Computed values

## SiC₃ (P-4m2, No. 115), +3% biaxial strain in the (001) plane
PBEsol results
lowest optical-branch frequency at the BZ center (negative for an imaginary mode): 466.2 1/cm
average electronic part of the relative permittivity: 7.196
long-wavelength index of refraction (isotropic average): 2.683

## Ta₃Al₃N₈ (P-6, No. 174), at 5 GPa
GLLB-SC results
theoretical Eg^dir: 3.110 eV

## Al₂Ga₂InP₅ (R3m, No. 160), +3% biaxial strain in the (11-20) plane, other dimensions held
PBE results
effective mass of electrons: 0.09 m₀

## GeSi5N8 (R-3m)
HSE06@PBE results
theoretical band gap Eg: 3.75 eV

## ordered In₀.₂Ga₀.₈N (Imm2, No. 44)
LDA results
formation enthalpy: -0.66 eV/atom

## NbW₂CN₂ (Pm, No. 6), on the lattice of Ta2NbCN2
r2SCAN results
mean density of states in a window of roughly ±0.2 eV centred on EF: 0.332 states/eV per atom

## Ni2GaAl2 (P3m1)
PBEsol results
mean density of states in a window of roughly ±0.2 eV centred on EF: 0.269 states/eV per atom

## SnTiBa₂O₆ (P4/mmm, No. 123)
optB88-vdW results
theoretical band gap Eg: 2.26 eV

## GeBiSbTe₄ (C2/m, No. 12), -0.8% biaxial strain in the (001) plane
MACE-MPA-0 (machine-learned potential) results
strain energy Es: 0.623 meV per atom
mean in-plane normal stress in the tension-positive convention: -0.404 GPa

## SnPI (Cm, No. 8), +2.25% shear strain between [010] and [001]
PBEsol results
theoretical Eg^dir: 0.514 eV

## TaW2SnS8 (Pmm2)
PBE+D3(BJ) results
volume per atom: 19.1 Å^3/atom

## LiH2OCl (Cmcm), +0.75% biaxial strain in the (100) plane
r2SCAN results
remark: doubtful
mh* (harmonic average over directions): 1.674 m₀